Formula; Symmetry; Case; Method; Remark; Result
monoclinic La4SbTe2Se; P2/m, No. 10; at 300 K; r2SCAN+rVV10; "metallic, and in good metals electrons carry most of the heat; the lattice part leaves out scattering by electrons, so may be too high"; "lattice thermal conductivity (a) 15 W/(m K); lattice thermal conductivity (b) 16 W/(m K); lattice thermal conductivity (c) 15 W/(m K)"
orthorhombic ScTi2N3; Immm, No. 71; -; r2SCAN; -; "plasma energy 6.1 eV; root mean square Fermi speed 0.65 ×10⁶ m/s; states of both spins at Fermi level 0.34 per eV per atom; electron phonon coupling lambda 0.55; transport electron phonon coupling 0.73; phonon energy below which half of the transport coupling lies 32 meV"